Calculated properties

GGA-PBE gives the (100) surface of KLaHf₂O₆ (potassium lanthanum hafnium oxide) (Imm2) (film 5.9 angstroms in thickness) a mean nearest-neighbour distance of 2.088 Å, a distance between the top and bottom atomic planes of the slab of 4.812 Å and a minimum nearest-neighbour distance of 1.945 Å.